First-principles data

According to ωB97M-V//r2SCAN+rVV10, AlMe2Cl adsorbed on Si(110), with one H on each top Si atom (coverage 0.80 per nm², intact) (remark: not checked against measurements) has an Ead with ½ E([AlMe2Cl]2) as the gas-phase reference of 0.15 eV.